Computed values

formula, symmetry, case, functional, γ_surf [J/m2]
BiIn2Te4, #87, (110) surface plane, r2SCAN+rVV10, 0.32
SrAgAl4Si2, #166, (0001) surface plane, r2SCAN meta-GGA, 1.02
Al2GeTe, #122, (102) surface plane, r2SCAN+rVV10, 0.83
Tl4SrPbTi2S8, #3, (100) surface plane, r2SCAN+rVV10, 0.35